Cl atom transfer from adsorbed AlH₂Cl to the Al-terminated RuAl(100) surface, leaving AlH₂* was studied in optB88-vdW//rev-vdW-DF2 (remark: the same calculation in rev-vdW-DF2 missed its lab check), where its activation energy from the adsorbed reactant equals 0.49 eV and its E_TS − E(gas-phase reactant) equals -1.92 eV.

the bond scission of adsorbed SiH₂OCH₃ that gives CH₃O* and SiH₂* on the Si-terminated (101̄2) surface of TaSi₂ was studied in RPBE//rev-vdW-DF2 (remark: the surface itself rearranges), where its activation energy from the adsorbed reactant equals 0.23 eV.

Within r2SCAN+rVV10//rev-vdW-DF2, Cl atom transfer from adsorbed AlH(CH₃)Cl to the Al-terminated Al₃Ta(110) surface, leaving AlH(CH₃)* (remark: the same calculation in rev-vdW-DF2 missed its lab check; the top lies below the separated reactants or products) is found to have an activation energy from the adsorbed reactant of 0.44 eV and an E_TS − E(gas-phase reactant) of -1.77 eV.

CCCC(ads) → 2 C2(ads) on CoAl(110) with Al/Co termination was studied in optB88-vdW//rev-vdW-DF2 (remark: the same calculation in rev-vdW-DF2 missed its lab check), where its activation energy from the adsorbed reactant equals 1.47 eV.

the reaction Ru(cymene)(chd)* → Ru(cymene)* + chd* on Ru(0001) (chd: 1,3-cyclohexadiene, cymene: p-cymene) was studied in r2SCAN+rVV10//rev-vdW-DF2 (remark: the same calculation in rev-vdW-DF2 missed its lab check; the path may rise further; only an estimate, as no saddle converged), where its activation energy from the adsorbed reactant equals 1.21 eV and its E_TS − E(gas-phase reactant) equals -1.13 eV.

Within r2SCAN+rVV10//rev-vdW-DF2, the reaction CH3C(O)CHCCH* → CH3CCHCCH* + O* on Mo(321) (remark: the same calculation in rev-vdW-DF2 missed its lab check) is found to have an activation energy from the adsorbed reactant of 0.30 eV.

the reaction IrCp(CO)2* → IrCp(CO)* + CO* on Al/Ir-terminated IrAl(110) was studied in r2SCAN+rVV10//rev-vdW-DF2 (remark: the same calculation in rev-vdW-DF2 missed its lab check), where its activation energy from the adsorbed reactant equals 0.23 eV and its E_TS − E(gas-phase reactant) equals -3.06 eV.

H loss from adsorbed CH₂CHCC to give CHCHCC* and H* on β-Mo₂N(001) with Mo/N termination was studied in rev-vdW-DF2 (remark: this method missed its lab check; the program warned about an electronic state), where its activation energy from the adsorbed reactant equals 0.54 eV.

H₂* → 2 H* on O-precovered Rh(111) (9.9 O/nm²) (simulation cell of 1.01 nm² in the surface plane) was studied in optB88-vdW//rev-vdW-DF2 (remark: the same calculation in rev-vdW-DF2 missed its lab check on clean surfaces' barriers; the layer rearranges into a higher form than its reference, and a lower one may exist; the search may have missed a lower arrangement of the layer; getting through the layer probably has a higher barrier), where its activation energy from the adsorbed reactant equals 0.58 eV, its reverse barrier height, E_b,rev, from products at infinite separation on the surface equals 0.43 eV and its E_TS − E(gas-phase reactant) equals 0.48 eV.

Within optB88-vdW//rev-vdW-DF2, CH₂C* → CH₂* + C* on Si-terminated Mo₅Si₃(110) (remark: the same calculation in rev-vdW-DF2 missed its lab check; the barrier may be too low, as DFT didn't follow the whole path) is found to have an activation energy from the adsorbed reactant of 1.68 eV.

Within optB88-vdW//rev-vdW-DF2, the decomposition of adsorbed Al(CH₃CH(CH₂)CH₃)Cl to surface-bound Al(CH₃CH(CH₂)CH₃) and an adsorbed chlorine atom on the Al/Sc-terminated (111) surface of Al₃Sc (remark: the same calculation in rev-vdW-DF2 missed its lab check) is found to have an activation energy from the adsorbed reactant of 0.17 eV.

Within optB88-vdW//rev-vdW-DF2, H atom transfer from adsorbed SiH₃F to the Si-terminated NiSi₂(111) surface, leaving SiH₂F* (remark: the same calculation in rev-vdW-DF2 missed its lab check) is found to have an activation energy from the adsorbed reactant of 0.81 eV and an E_TS − E(gas-phase reactant) of 0.51 eV.

Within optB88-vdW//rev-vdW-DF2, the reaction Hf(HN(CH3)2)(N(CH3)2)N* → Hf(N(CH3)2)N* + HN(CH3)2* on Hf/N-terminated HfN(100) (remark: the same calculation in rev-vdW-DF2 missed its lab check; the program warned about an electronic state) is found to have an activation energy from the adsorbed reactant of 0.63 eV.

Within optB88-vdW//rev-vdW-DF2, the reaction AlH(CH3)I* → AlHI* + CH3* on Al-terminated γ-TiAl(110) (remark: the same calculation in rev-vdW-DF2 missed its lab check) is found to have an activation energy from the adsorbed reactant of 0.40 eV and an E_TS − E(gas-phase reactant) of -1.48 eV.

the reaction SiH4* → SiH3* + H* on Ru/Si-terminated CsCl-type RuSi(110) was studied in optB88-vdW//rev-vdW-DF2 (remark: the same calculation in rev-vdW-DF2 missed its lab check; it probably has a faster way to split), where its activation energy from the adsorbed reactant equals 0.36 eV and its E_TS − E(gas-phase reactant) equals -1.01 eV.

Within optB88-vdW//rev-vdW-DF2, the surface reaction C₂H₆(a) → C₂H₅(a) + H(a) on the Si termination of TiSi(210) (unit cell axes b < c < a) (remark: the same calculation in rev-vdW-DF2 missed its lab check) is found to have an activation energy from the adsorbed reactant of 1.14 eV and an E_TS − E(gas-phase reactant) of 0.75 eV.